Task: estimate the rev-vdW-DF2 result for the band of the symmetric C-H stretch of CH3 bonded to N (2 modes per cell) at the reacting site after the step O-HfCl3* + Me2NNH2 → O-HfCl2(NHNMe2)* + HCl (earlier: HfCl4 binds at O-H and loses Cl as HCl) on SiO2(101) (α-cristobalite, 4.9 single silanols/nm²) (A_cell = 1.6 nm²) (remark: such values missed their lab check in r2SCAN+rVV10; the product may have lower forms).
Answer: harmonic wavenumber (intensity-weighted mean) 2913 cm-1

Task: estimate the PBEsol ΔSCF on r²SCAN+rVV10 geometries result for a surface Hf atom (bonded to 6 O, and to Cl of the adsorbate; 1.1 Å below the adsorbate-free surface's top heavy atom) beside intact adsorbed TiCl4 on pristine monoclinic HfO2(001) (adsorbed at a surface density of 0.95 × 10¹⁴ per cm²) (remark: its lab check passed, but had no case like this; the surface is metastable, as it has a lower form; its calibration, in a metal, may not carry over; at best metastable, as a reacted form is lower; less sure for a transition metal in a compound).
Answer: core-level Hf 4f7/2 binding energy (from the vacuum level of the adsorbate-free surface, calibrated to one measured line) 22.16 eV